Computed values

Compound & Symmetry & Functional & Calculated VBM–CBM gap [eV] \\
\hline
Bi$_3$K$_8$O$_{24}$Pa$_5$ & P4/m, no. 83 & r²SCAN & 0.49 \\
LiMoN2 & R3m & r²SCAN & 0.00 \\
As$_2$BeSr$_2$ & Pmmn, no. 59 & r2SCAN+rVV10 & 0.23 \\
BiBr$_3$Se$_4$W$_2$ & P312, no. 149 & HSE & 1.79 \\
AlMo3Si2ON8H3 & Cm & HSE & 2.05 \\
ThSi2N4 & Pnma & HSE & 1.62 \\
CrGdS$_{24}$Sc$_{22}$Te$_{12}$ & Pmm2, no. 25 & HSE & 1.43 \\
Ga2AlAs3 & Pmn21 & G0W0 with spin-orbit coupling & 1.92 \\
IrPTe & P213 & r2SCAN+rVV10 & 1.07 \\
CrNaO$_4$Ti & P2$_1$/c, no. 14 & HSE & 3.54 \\
Ba$_2$O$_5$Te & Pnma, no. 62 & HSE & 3.66 \\
InNaP$_2$S$_6$ & R3, no. 146 & HSE & 2.97 \\